Computed values

Crystal  Case  Theory  Remark  Bond length Al-C [Å]  Shortest bond length Al-O (to the surface) [Å]  Longest bond length Al-O (to the surface) [Å]  Height above the adsorbate-free surface's top heavy atom [Å]
clean anatase TiO2(101)  Al atom (in CH3Al; bonded to C, and to 3 O of the surface) of the adsorbed product of the step AlMe2* → AlMe* + Me* (earlier: AlMe3 monomer dissociates at its bond to Me), coverage = 0.86/nm2  r²SCAN+rVV10  the product may have lower forms  1.95  1.78  1.86  0.5